| Crystal | Symmetry | Case | expt. | Theory | Remark | Intrinsic resistivity at 300 K [micro-ohm cm] |
|---|---|---|---|---|---|---|
| MgAg2In | Fm-3m | - | - | r²SCAN | - | 6.3 |
| MoCoSi | P-62m | in the unit cell of TiCoSi | - | r²SCAN | doubtful | 130.9 |
| LaYSiSe | R3m | - | - | r²SCAN | doubtful | 60.5 |
| Zr₄V₂CN₅ | P3m1 | - | - | r²SCAN | doubtful | 156.0 |
| HfZr₂N₃ | P-6m2 | - | - | GGA-PBEsol | - | 15.7 |
| AgIn₂ | P4/mmm | - | - | r²SCAN | - | 10.8 |
| Ti3C2Ge | P63/mmc | +1.6% biaxial strain in the (0001) plane | unstrained Ti3C2Ge (312 MAX phase, P63/mmc): resistivity = 28 μΩ cm (300 K) | GGA-PBEsol | - | 15.9 |
| HfIrCuAl | F-43m | - | - | r²SCAN | - | 55.3 |
| Mo₂InC | R3m | - | - | r²SCAN | - | 23.8 |
| SrPtSi₂ | R-3m | - | - | GGA-PBEsol | - | 22.0 |
| PtAs | P-3m1 | - | - | r²SCAN | - | 9.4 |
| Mg6Al2N | Fm-3m | - | - | GGA-PBEsol | - | 12.6 |
| TiNb₂AlC₂ | P6₃/mmc | - | - | r²SCAN | - | 20.9 |
| ZrTi₂Ga₄ | I4/mmm | - | - | r²SCAN | - | 35.0 |
| Y3PdZn2 | P4/mmm | - | - | GGA-PBEsol | - | 42.3 |
| Nb₆C₃N | R3 | - | - | GGA-PBEsol | - | 71.0 |